DFT results

Crystal	System	Method	Remark	Result
reaction Ni(Me-amd)* → Ni(CH3NC(CH3)NCH2)* + H* on Al-terminated Ni2Al3(10-11)	Me-amd: N,N'-dimethylacetamidinate	harmonic transition-state theory on RPBE//rev-vdW-DF2	the barrier may be too low, as DFT didn't follow the whole path	log10 of the forward rate constant in s⁻¹ at 200 °C 6.3; log10 of the forward rate constant in s⁻¹ at 300 °C 7.4; log10 of the forward rate constant in s⁻¹ at 400 °C 8.3; log10 of the reverse rate constant in s⁻¹ at 300 °C, per site at unit coverages 5.5
Cp ligand loss from Hf(N(CH₃)₂)3(Cp)* to give Hf(N(CH₃)₂)3* and adsorbed Cp on the Hf/N-terminated (100) surface of HfN	-	harmonic transition-state theory on optB88-vdW//rev-vdW-DF2	the same calculation in rev-vdW-DF2 missed its lab check on barriers; a much lower path may exist; only an estimate, as no saddle converged	log10 of the forward rate constant in s⁻¹ at 200 °C 1.9; log10 of the forward rate constant in s⁻¹ at 300 °C 4.1; log10 of the forward rate constant in s⁻¹ at 400 °C 5.7; log10 of the reverse rate constant in s⁻¹ at 300 °C, per site at unit coverages -8.0; log10 of the reaction probability per gas-surface collision at 300 °C 0.0
the reaction MoBr4* → MoBr3* + Br* on Mo(110) precovered with 10.7 H per nm²	1.12 nm² cell	harmonic transition-state theory on RPBE//rev-vdW-DF2	it may split as it lands; may be too fast, as any rise to the separated fragments isn't counted	log10 of the forward rate constant in s⁻¹ at 200 °C 6.3; log10 of the forward rate constant in s⁻¹ at 300 °C 7.3; log10 of the forward rate constant in s⁻¹ at 400 °C 8.1
the reaction SiH3CH3* → CH3* + SiH3* on Ru/Si-terminated CsCl-type RuSi(110) precovered with 14.4 Si per nm²	0.97 nm² cell	harmonic transition-state theory on RPBE//rev-vdW-DF2	the reactant is unbound in this method, so this means little	log10 of the forward rate constant in s⁻¹ at 200 °C -11.8; log10 of the forward rate constant in s⁻¹ at 300 °C -7.8; log10 of the forward rate constant in s⁻¹ at 400 °C -4.9
reaction Al(CH3)* → Al* + CH3* on Al/Cu-terminated θ-CuAl2(101)	-	harmonic transition-state theory on optB88-vdW//rev-vdW-DF2	the same calculation in rev-vdW-DF2 missed its lab check on barriers	log10 of the forward rate constant in s⁻¹ at 200 °C 3.7; log10 of the forward rate constant in s⁻¹ at 300 °C 5.0; log10 of the forward rate constant in s⁻¹ at 400 °C 6.0; log10 of the reverse rate constant in s⁻¹ at 300 °C, per site at unit coverages 6.3
reaction Ti(C6H6)2* → Ti(cyclo[CCHCHCHCHCH])(C6H6)* + H* on Si-terminated C54-TiSi2(111) precovered with 13.2 H per nm²	surface cell area 1.82 nm²	harmonic transition-state theory on r²SCAN+rVV10//rev-vdW-DF2	the same calculation in rev-vdW-DF2 missed its lab check on clean surfaces' barriers; the surface itself rearranges; the layer rearranges into a lower form than its reference; the layer has a lower arrangement that the search missed; counts from the reactant's rearranged layer; the search may have missed a lower arrangement of the layer; may include a further rebuilding of the surface; may be too fast, as any rise to the separated fragments isn't counted	log10 of the forward rate constant in s⁻¹ at 200 °C 2.7; log10 of the forward rate constant in s⁻¹ at 300 °C 4.4; log10 of the forward rate constant in s⁻¹ at 400 °C 5.5
splitting of cyclo[C(CH₂CH₃)CH(O)CHCHCH] into an ethylcyclopentadienyl ligand and atomic oxygen (all adsorbed) on the (100) face of rhodium	-	harmonic transition-state theory on r²SCAN+rVV10//rev-vdW-DF2	the same calculation in rev-vdW-DF2 missed its lab check on barriers	log10 of the forward rate constant in s⁻¹ at 200 °C 5.9; log10 of the forward rate constant in s⁻¹ at 300 °C 7.2; log10 of the forward rate constant in s⁻¹ at 400 °C 8.1; log10 of the reverse rate constant in s⁻¹ at 300 °C, per site at unit coverages -1.9
dissociation of adsorbed MoI into adsorbed Mo and I on Si-terminated Mo₃Si(110) precovered with 11.8 Si per nm²	surface cell area 1.35 nm²	harmonic transition-state theory on RPBE//rev-vdW-DF2	the surface itself rearranges; the barrier may be too high, as the path starts above the reactants' lowest state	log10 of the forward rate constant in s⁻¹ at 200 °C 6.8; log10 of the forward rate constant in s⁻¹ at 300 °C 7.7; log10 of the forward rate constant in s⁻¹ at 400 °C 8.4; log10 of the reverse rate constant in s⁻¹ at 300 °C, per site at unit coverages 9.6